PaIr2BeB (protactinium iridium beryllium boride) [I4mm] | DFT-r2SCAN | enthalpy of formation: -0.7 eV/atom